Simulation summary

Within r2SCAN, Cu2ZnAsS4 [I-42m, No. 121] is found to have a principal EFG component Vzz at the Cu site of -2.09 ×10²¹ V/m², an electric field gradient asymmetry η at the copper nucleus of 0.00, a Cu quadrupolar coupling magnitude of 11.1 MHz, a position of the highest-frequency peak in the copper NQR spectrum of 5.57 MHz, a principal EFG component Vzz at the Zn site of 0.30 ×10²¹ V/m² and an electric field gradient asymmetry η at the zinc nucleus of 0.00.
CaNi5As2 [Immm, No. 71] was studied in r2SCAN, where its principal EFG component Vzz at the Ca site equals 1.27 ×10²¹ V/m², its electric field gradient asymmetry η at the calcium nucleus equals 0.32, its Ca quadrupolar coupling magnitude equals 1.25 MHz, its position of the highest-frequency peak in the calcium NQR spectrum equals 0.265 MHz, its principal EFG component Vzz at the As site equals 6.44 ×10²¹ V/m² and its electric field gradient asymmetry η at the arsenic nucleus equals 0.24.
Sc6BTe5 [C2/m, No. 12] was studied in r2SCAN, where its principal EFG component Vzz at the B site equals 0.06 ×10²¹ V/m², its electric field gradient asymmetry η at the boron nucleus equals 0.58, its B quadrupolar coupling magnitude equals 0.055 MHz and its position of the highest-frequency peak in the boron NQR spectrum equals 0.029 MHz.
La4BiPTe2 [P2/m] was studied in r²SCAN+rVV10, where its stiffness matrix element C44 equals 51.9 GPa, its stiffness matrix element C55 equals 49.6 GPa, its stiffness matrix element C66 equals 36.0 GPa, its stiffness matrix element C15 equals -21.2 GPa, its stiffness matrix element C25 equals 22.0 GPa and its stiffness matrix element C35 equals -0.9 GPa.